| formula | space group | method | result |
|---|---|---|---|
| Ti2VO6 | I41/amd | r²SCAN+U | calculated density 3.97 g/cm3; energy relative to competing phases 33 meV per atom; electronic DOS g(EF) 0.03 per eV per atom |
| BaLaCuSe3 | Cmcm, no. 63 | DFT-PBE | calculated density 5.63 g/cm3; energy relative to competing phases -48 meV per atom; atomization energy per atom 4.55 eV per atom |
| Sr2LaRuO6 | P21, no. 4 | DFT-r2SCAN | calculated density 5.83 g/cm3; energy relative to competing phases 18 meV per atom; atomization energy per atom 5.73 eV per atom |
| ordered ZrI0.5Br1.5 | Pm, no. 6 | r²SCAN+rVV10 | calculated density 5.67 g/cm3; energy relative to competing phases 35 meV per atom; atomization energy per atom 4.34 eV per atom |